Sr2MgIr3Sn4 in P-4m2 / r2SCAN meta-GGA / (ρλ)_max (worst transport axis): 34.9 ×10⁻¹⁶ Ω m²